Simulation summary

crystal & system & method & remark & binding energy (positive if bound) relative to interstitial H 7.3 Å into the bixbyite In2O3 (Fermi level at the CBM of bixbyite In2O3) [eV] \\
\hline
substitutional C at the O site with added H near the interface between amorphous Al2O3 and bixbyite In2O3(001) & 0.4 Å into the amorphous Al2O3 from interface 1 & DFT-HSE06 & one site in one model; includes a wider rearrangement of the stack; the passivant doesn't stay bonded at the defect; an unsure charge correction; not checked against measurements & 0.73 \\